C8H16N2O8S2 in P-1, -1.5% uniaxial strain along [001], other dimensions held | OFR2 | computed direct gap E$_{g}$,dir 3.447 eV